First-principles data

amorphous SiO₂ surface bearing 4.1 OH groups per nm², reaction O-H* + SiH(NMe2)3 → O-SiH(NMe2)2* + HNMe2 (SiH(NMe2)3 = tris(dimethylamino)silane), 1.45 nm² surface unit cell
functional: r2SCAN+rVV10
remark: this method missed its lab check on barriers; one patch of a glass that a learned potential made; the slab has a lower form
transition-state energy relative to the adsorbed state: 0.61 eV
ETS relative to the separated reactants: -0.66 eV

hydrogen-passivated silicon (110) surface, reaction GeH4(g) + H* → GeH3* + H2(g) (exchange with a surface group; the molecule's Ge atom gives one of its own H atoms to the leaving group, and takes the surface's) at a surface Si atom, surface cell area 1.25 nm²
functional: ωB97M-V//r2SCAN+rVV10
remark: not checked against measurements
forward reaction barrier from the adsorbed state: 2.24 eV
ETS relative to separated reactants: 2.05 eV
reverse activation energy from the adsorbed products: 2.28 eV
overall kinetic barrier for reaction and desorption (largest cumulative climb between any state and a later one): 2.24 eV